Calculated properties

Calculations on an O vacancy near the interface of SiO2 on Si-strained Si0.5Ge0.5(001) (0.9 Å into the Si0.5Ge0.5 from interface 1, total charge 0, reaction: Si-Si + H2O → Si-OH + H-Si) with RPBE (remark: one path at one site in one model; the bonds that change differ from those named; not checked against measurements) yield an energy at the top of the minimum-energy path relative to the unreacted neutral site and isolated H2O of 1.02 eV and a ΔEFS vs. neutral site + H2O(g) of -0.28 eV.
Calculations on the reaction La* + 3 Cl* + HBr(g) → La vacancy + LaCl2Br(g) + HCl(g) at a top La atom (originally bonded to 8 Cl) on LaCl3(10-10) (1.96 nm² cell) with r²SCAN+rVV10 (remark: this method missed its lab check on which materials etch) yield a ΔE_rxn per atom removed (overall reaction) of 4.87 eV.
With optB88-vdW//rev-vdW-DF2, we obtain for SiHCl3(ads) → SiCl3(ads) + H(ads) on C54 TiSi2(111) (Si termination, CH3CH(CH3)O precoverage 4.4 nm⁻²) (1.36 nm² of surface per periodic cell) (remark: the same calculation in rev-vdW-DF2 missed its lab check on clean surfaces' barriers; the layer has a lower arrangement that the search missed; the barrier may be too high, as the path starts above the reactants' lowest state; the surface itself rearranges; counts from the reactant's rearranged layer; the top may be too high, as its layer is in a higher form than the reactant's; the search may have missed a lower arrangement of the layer; the barrier may be too low, as DFT didn't follow the whole path) a transition-state energy relative to the gas-phase reactant of 1.15 eV.
With B3LYP-D4/C-PCM, we obtain for the second transition state in the aqueous cleavage of the Si-Si bond of SiF3-SiH(SiH3)2 (a cluster model of silicon) by HF2⁻ (3 further explicit waters, etchant at 1 mol/L, associative path; at this point: Si-F forms and H transfer) a d(Si–Si) for the bond to the leaving group of 2.366 angstrom, an imag. freq. (abs. value) of 126 cm^-1, a silicon–fluorine separation along the forming bond of 2.402 angstrom and an entering group–reaction centre–leaving group angle of 79 degrees.
With r²SCAN, we obtain for a Ga atom (bonded to 3 O and 1 H; to 4 O without the defect; 1.60 Å from the defect) at an O vacancy holding one H (charge +1; as H on metal; the missing O was bonded to 3 Ga; nearest metals Ga at 1.6 Å, Ga at 2.2 Å, Ga at 2.7 Å, Zn at 3.2 Å and Ga at 3.5 Å) in non-crystalline Ga-Zn oxide of metal composition Ga:Zn = 2:1 (remark: not checked against measurements; a learned potential made the glass; without the cell's charged background, about 0.2 eV higher per unit of positive charge; with the core hole its sign may differ) an initial-state Ga 1s core-level binding energy shift relative to the Ga average in the defect-free film of 0.54 eV and a Ga 1s binding energy shift without final-state effects, relative to the same atom in the absence of the defect of 0.27 eV.
With RPBE ΔSCF on r²SCAN+rVV10 geometries, we obtain for a surface Co atom (bonded to 9 Co, and to C of the adsorbate; 0.2 Å above the adsorbate-free surface's top heavy atom) beside intact adsorbed MgCp2 on bare Co(0001) (coverage 1.19 per nm²) (remark: its lab check passed, but had no case like this; partly dissociated, with a bond stretched by over 18%; its calibration, in a metal, may not carry over; at best metastable, as a reacted form is lower; about the mean of a spin-split line) a Co 2p3/2 core-level binding energy (CLBE, Fermi-level reference, aligned to one measured peak) of 778.10 eV.
With HSE, we obtain for Sn replacing Si adjacent to S replacing O in low quartz (silica) (most stable geometry for each charge state) (remark: the supercell may bias an open shell's anisotropy; not checked against measurements) a dE_f/dε_∥ ((001) biaxial strain, tension positive, charge state +1, EF = E_VBM) of -87 meV/%, a dE_f/dε for uniaxial stress ∥ [100] (ε > 0 in tension, q = +1, EF = E_VBM, min. over orientations) of -81 meV/% and a max. dE_f/dε over orientations (uniaxial stress ∥ [100], tensile ε > 0, q = +1, EF = E_VBM) of 7 meV/%.
With B3LYP-D4/C-PCM with no outer waters, we obtain for [Fe(C5H7O2)2(H2O)2]⁺(aq) (octahedral, sextet, ligand bound by 4 carbonyl O; ligand, in any protonation state: acetylacetonate) a largest harmonic wavenumber of 3815 cm^-1.
With r²SCAN, we obtain for P42/nmc tetragonal Hf0.5Zr0.5O2:(Y,Cl), Y on 6.25% of cation sites, Cl on 3.12% of anion sites (fully relaxed Hf15Zr15Y2O62Cl2 supercell, one special quasi-random structure) (remark: not checked against measurements; the tetragonal cell is distorted, and is tetragonal only on average) a smallest pseudocubic lattice constant of 5.138 angstrom, a bpc (apc ≤ bpc ≤ cpc) of 5.140 angstrom and a longest pseudocubic lattice parameter of 5.294 angstrom.
With RPBE//rev-vdW-DF2, we obtain for the reaction (CH3)3CNH2* → CH3C(CH2)(CH3)NH2* + H* on Ru(0001) precovered with 1.9 (MeCp) per nm² (1.59 nm² cell) (remark: the clean surface's cell may differ in width) a transition-state energy relative to that on the clean surface, both referenced to the gas phase of 0.64 eV.
With transition-state theory with Eckart tunneling on PBE0-D3(BJ)//ωB97X-D3(BJ), we obtain for the gas-phase abstraction pathway from MoBr4 + SiCl3 to MoBr3 + SiBrCl3 (remark: not checked against measurements; overstated, as the saddle lies below the reactants) a log₁₀ of the rate coefficient in cm³ molecule⁻¹ s⁻¹ at 100 °C in the high-pressure limit of -12.8, a log₁₀ of the rate coefficient in cm³ molecule⁻¹ s⁻¹ at 200 °C in the high-pressure limit of -13.4, a log₁₀ of the rate coefficient in cm³ molecule⁻¹ s⁻¹ at 300 °C in the high-pressure limit of -13.8 and a log₁₀ of the rate coefficient in cm³ molecule⁻¹ s⁻¹ at 400 °C in the high-pressure limit of -14.0.
Calculations on Ba replacing Al in tetragonal Al2SbAs (P-4m2, #115) (atomically ordered alloy) with r²SCAN+rVV10 with HSE06 band edges (remark: this method missed its lab check on levels) yield a zero-phonon line for hole capture in charge state -1 of 0.67 eV.
Calculations on the band of the rock of CH3 bonded to C (mixed with the twist of CH2 bonded to C and Ir; the highest in wavenumber of 3 such; 2 modes per cell) at the reacting site after the step ZnEt* → Zn* + Et* (earlier: ZnEt2 dissociates at its bond to Et) on bare Ir(111) (1.0 nm² cell) with rev-vdW-DF2 (remark: not checked against measurements; the product may have lower forms) yield an infrared intensity per cell for polarization perpendicular to the surface of 0.0 km/mol.
With RPBE//r²SCAN+rVV10, we obtain for the etch step (*Si)2SiI2 → the surface without it + SiI2(g) (SiI2 leaving; once the site has reacted with 1 HI) on Si(100)(2×1) with two H atoms per dimer (one on each Si) (computational cell spanning 1.18 nm² in the surface plane) (remark: r2SCAN+rVV10 missed its lab check on barriers; no saddle was found) an Ea of 1.40 eV.
With HSE, we obtain for silicon dangling bond backed by one germanium, one oxygen and one silicon atom near the interface of HfO2/SiO2 on Si0.75Ge0.25(001) strained to the silicon lattice (0.6 Å into the Si0.75Ge0.25 from interface 1, the upper (001) face of Si0.75Ge0.25 against SiO2, total charge 0, reaction: Si-F → bare Si + F in a nearby bond) (remark: one path at one site in one model; not checked against measurements) a total-energy change from initial to final state of 2.31 eV.
Calculations on a surface Si atom (bonded to 3 Co, and to O of the adsorbate; 0.3 Å above the adsorbate-free surface's top heavy atom) beside intact adsorbed RuO4 on clean Si-Co-Si trilayer-terminated CoSi2(111) (adsorbate coverage of 0.91 per nm²) with r²SCAN on r²SCAN+rVV10 geometries (remark: partly dissociated, with a bond stretched by over 18%; may be in another magnetic state; at best metastable, as a reacted form is lower; a bond of the surface opens) yield an atoms-in-molecules (AIM) charge on Si in the ground state of 1.33 e and a Si Bader charge (core-hole state, incl. hole charge) of 0.67 e.
Calculations on SiH2Cl2* → SiH2Cl* + Cl* on NiSi2(111), Si-terminated, 5.2 CH2CHCH2 nm⁻² precoverage (1.15 nm² of surface per periodic cell) with harmonic transition-state theory on RPBE//rev-vdW-DF2 (remark: the surface itself rearranges; the layer has a lower arrangement that the search missed; the layer rearranges into a higher form than its reference, and a lower one may exist; the search may have missed a lower arrangement of the layer; the barrier may be too low, as DFT didn't follow the whole path; the reactant is unbound in this method, so this means little) yield a log10 k_fwd (s⁻¹) at 200 °C of -9.0, a log10 k_fwd (s⁻¹) at 300 °C of -5.1 and a log10 k_fwd (s⁻¹) at 400 °C of -2.4.
Calculations on gaseous Mo(OMe)4 (name: tetramethoxomolybdenum) with binary-encounter-Bethe (BEB) theory on G0W0 levels//ωB97X-D3(BJ) (remark: not checked against measurements; a ground state's spin is unsure) yield a peak value of the total electron ionisation cross-section Q_ion of 25.9 Å² and an incident electron energy at maximum ionization cross section of 80 eV.
Calculations on a Ge vacancy near the interface of pseudomorphic Si on Si0.75Ge0.25(001) (7.5 Å into the Si0.75Ge0.25 from interface 1, at a site bonded to 2 Ge + 2 Si) with HSE (remark: one site in one model) yield a total spin magnetization in charge state -2 of 0.00 Bohr magnetons and a shortest Si···Si separation across the vacancy, charge state -2 of 2.62 angstrom.
Calculations on Cl on O's site next to Li on Ga's site in β-Ga2O3 (C2/m) (charge +1, spin 1, on the Ga site with 4 O at a mean 1.84 Å and the O site with 3 Ga at a mean 1.91 Å, about Cs symmetry, nucleus: Li with 3 O at 1.78 to 1.84 Å and 1 Cl at 2.24 Å, part of the defect, 1.84 Å from the atom with the most spin) with HSE yield a ⁷Li isotropic hyperfine coupling constant of -4.11 MHz, an axial component b of the ⁷Li hyperfine tensor (A∥ = A_iso + 2b) of 1.95 MHz, an e²qQ/h for ⁷Li of -0.29 MHz, an EFG asymmetry parameter η of 0.56, a site spin magnetisation (Voronoi-cell integration) of -0.011 electrons and a site-projected net spin of s character (PAW sphere) of -0.001 electrons.
Calculations on a shorted wurtzite-Al0.67Sc0.33N (0001) capacitor with Pt(111) as the lower and Au(111) as the upper electrode (8 cation planes thick, ordered alloy with zigzag chains of the rarer cation, fcc Pt and fcc Au strained to fit the film, abrupt single-domain model, polarized away from the top interface) with TASK on r²SCAN+rVV10 geometries (remark: not checked against measurements) yield an internal electric field along the film normal (positive along the polarization) of -1.3 MV/cm.
With r²SCAN+rVV10, we obtain for the etch step *MoF5 + *F → MoF6(g) (the Mo is an adatom, and takes F from the terrace) on Mo(110) with 8.0 F/nm² on the terrace (simulation cell with a 1.12 nm² cross-section parallel to the surface) (remark: the saddle may be that of another motion) a qTS(F) of the reacting atom (Bader) of -0.69 e.
With LAK on r²SCAN geometries, we obtain for a Ga atom (bonded to 4 O; 3.74 Å from the defect) at an O vacancy holding one H (charge -1; as H on metal; the missing O was bonded to 1 Ga and 2 Zn; nearest metals Zn at 1.6 Å, Ga at 1.6 Å, Zn at 2.6 Å, Zn at 2.7 Å and Zn at 3.4 Å) in non-crystalline In–Ga–Zn oxide with [In]:[Ga]:[Zn] = 2:1:1 (remark: such values missed their lab check; a learned potential made the glass; it may ionize in a larger cell; metals trap two of the electrons, and in HSE06 such forms are almost never as stable as charge +1) a ⁷¹Ga QCC (C_Q) of -9.2 MHz.
With r²SCAN on HSE06 geometries, we obtain for Be replacing Hf in baddeleyite-type hafnium oxide (charge -1, spin 1/2, about C1 symmetry, nucleus: O with 3 Hf at 2.09 to 2.18 Å and 1 O at 2.19 Å, 2.19 Å from the atom with the most spin) (remark: this charge is never the stable one; in a test radical the isotropic part was over 25% off the all-electron value) an isotropic ¹⁷O hyperfine constant A_iso of -67.3 MHz and a ¹⁷O anisotropic HFCC A_aniso (A∥ = A_iso + 2A_aniso) of -49.9 MHz.
Calculations on the Zn_6 cluster on a 1T-HfS2 monolayer (lowest-lying isomer found, unreacted with the support) with GGA-PBEsol (remark: the same calculation in r2SCAN+rVV10 missed its lab check; a larger cell may hold a lower, longer shape) yield a binding energy per atom relative to isolated adatoms (positive = bound) of 0.60 eV, a binding energy of one atom to the rest of the adsorbed cluster, relative to an isolated adatom (positive if bound) of 0.75 eV, an energy per metal atom referenced to the bulk phase of the metal of 0.75 eV, a per-atom atomization energy of the supported cluster, to free atoms and the bare surface of 0.83 eV, a fragmentation energy, N → 4 + 2 atoms, both fragments adsorbed of 0.81 eV and a fragmentation energy, N → 3 + 3 atoms, both fragments adsorbed of 0.19 eV.
Calculations on the band of the Si-N stretch of NH2 bonded to Hf and Si (one mode per cell) at the reacting site after the step N-H* + Hf(NEtMe)4 → N-Hf(NEtMe)3* + HNEtMe on β-Si3N4(0001) with 6.0 NH2/nm² and 6.0 NH/nm² (cell covering 1.5 square nanometres) with r²SCAN+rVV10 (remark: the product may have lower forms) yield a ⟨d⟩ of the stretching bonds of 1.757 angstrom, a longitudinal Cartesian force constant between the bonded atoms of 17.1 eV/Å² and a proportion of the band due to the named motion of 78 %.
Calculations on the reaction cyclo[C(CH3)CH2CH2CHCH]* → MeCpH* + H* on Al-terminated D023-ZrAl3(110) (MeCpH: 1-methylcyclopentadiene) with RPBE//rev-vdW-DF2 (remark: not checked against measurements) yield a reaction energy E_rxn, non-interacting separate adsorbates of 0.42 eV.
Calculations on an ordered monolayer of the carboxylic acid C13H26O2 (R-COOH → RCOO* + H*, R = dodecyl, H* on a surface anion) on bare rutile TiO2(110) (surface density 2.61 molecules per nm², 1 in each cell) with rev-vdW-DF2 (remark: not checked against measurements; sensitive to the slab's thickness) yield a SAM formation energy per molecule vs the unfunctionalized surface and gas-phase precursor (negative if exothermic) of -2.58 eV and an areal reaction energy ΔE/A (uncoated surface and gas as reference, ΔE < 0 favorable) of -6.7 eV/nm².
With r²SCAN with HSE06 band edges, we obtain for Pt on Ti's site in Pb2ZrTiO6 (R3m) (remark: may be too deep) a zero-phonon line for hole capture in charge state -2 of 2.55 eV, a relaxation energy for hole capture in charge state -2 of 1.81 eV, a ⟨ħω⟩ (h⁺ capture, initial q = -2) of 26 meV and a crossing-point barrier for nonradiative multiphonon hole capture by the center in charge state -2 of 0.07 eV.
With r²SCAN+rVV10//rev-vdW-DF2, we obtain for the reaction H2O* + O* → 2 OH* on Ru/Si-terminated CsCl-type RuSi(110) precovered with 14.4 Si per nm² (0.97 nm² of surface per periodic cell) (remark: not checked against measurements; the surface itself rearranges; an adsorbed state may be short-lived) a reaction energy E_rxn, non-interacting separate adsorbates of -0.21 eV.
With LC-ωPBE-D3(BJ)/SMD//B3LYP-D4, we obtain for H3O⁺-assisted hydrolysis of Si(OH)3–CH3 (a cluster mimicking low-k organosilica) at the Si–C bond in water (1 further explicit water, etchant at 1 mol/L, an alternative to the lowest path found, direct path with no adduct) (remark: this method missed its lab check; with so few waters the barrier may be far off) a ΔG‡(25 °C, largest rise from reactants or any earlier minimum) of 167.6 kJ mol⁻¹.
With r²SCAN on HSE06 geometries, we obtain for N on O's site next to a vacancy of O in MgO (Fm-3m) (charge +2, spin 1/2, about C2 symmetry, nucleus: Mg with 5 O at 2.08 to 2.13 Å and 1 N at 2.22 Å, 2.22 Å from the atom with the most spin, mean of 2 alike) a site spin magnetisation (Voronoi-cell integration) of -0.004 electrons.